Simulation summary

[DD-PBE0 on HSE06 geometries] zinc-blende GaP in F-43m, Sn on P's site, charge 0, spin 1/2, about C1 symmetry: total net spin on gallium atoms = 0.31 electrons, total net spin on phosphorus atoms = 0.43 electrons, total net spin on tin atoms = 0.25 electrons
[PBEsol on HSE06 geometries] bixbyite In2O3 in Ia-3, Ga_In-Zn_In associate, q = 0, S = 1/2, 6-fold and 6-fold coordinated In sites with mean O–In distances of 2.18 and 2.19 Å, approximate C1 symmetry (remark: a lower, rearranged state exists): total net spin on gallium atoms = -0.01 electrons, total net spin on indium atoms = -0.01 electrons, total net spin on oxygen atoms = 1.00 electrons, total net spin on zinc atoms = 0.02 electrons
[r2SCAN on HSE06 geometries] hexagonal GaN, Mn_Ga-Vac_Ga associate, spin-2 center in the +1 charge state, symmetry close to C1 (remark: a state with opposed spins is lower; the ground state is unsure): total net spin on gallium atoms = 0.07 electrons, total net spin on manganese atoms = 1.94 electrons, total net spin on nitrogen atoms = 2.00 electrons
[DD-PBE0 on HSE06 geometries] baddeleyite (ZrO2), Ga_Zr-Ta_Zr associate, spin-1/2 center with charge -1 and roughly C1 symmetry: total net spin on gallium atoms = 0.00 electrons, total net spin on oxygen atoms = 0.25 electrons, total net spin on tantalum atoms = 0.59 electrons, total net spin on zirconium atoms = 0.15 electrons
[PBEsol on HSE06 geometries] β-Ga2O3 in C2/m, Mg_Ga-N_O associate, charge state +3, S = 1/2, at the O site coordinated by 3 Ga (mean bond length 1.91 Å) and the Ga site coordinated by 6 O (mean bond length 2.00 Å), approximately C1 symmetry: total net spin on gallium atoms = 0.04 electrons, total net spin on magnesium atoms = 0.01 electrons, total net spin on nitrogen atoms = 0.57 electrons, total net spin on oxygen atoms = 0.38 electrons
[r2SCAN on HSE06 geometries] Si-I, Ga_Si-Ni_i associate, spin-1/2 center with charge 0, near-Cs symmetry: total net spin on gallium atoms = 0.10 electrons, total net spin on nickel atoms = 0.25 electrons, total net spin on silicon atoms = 0.65 electrons
[DD-PBE0 on HSE06 geometries] InGaZnO4 in P2/m, Tc on Ga's site, Ga and Zn ordered in rows, charge +1, spin 3/2, about Cs symmetry: total net spin on gallium atoms = 0.04 electrons, total net spin on indium atoms = 0.01 electrons, total net spin on oxygen atoms = 0.60 electrons, total net spin on technetium atoms = 2.33 electrons, total net spin on zinc atoms = 0.02 electrons
[DFT-HSE06] rutile SnO2, Ga_Sn-Sb_Sn associate, spin-1/2 center with charge +1, near-Cs symmetry: total net spin on gallium atoms = -0.01 electrons, total net spin on oxygen atoms = 1.02 electrons, total net spin on antimony atoms = 0.00 electrons, total net spin on tin atoms = -0.01 electrons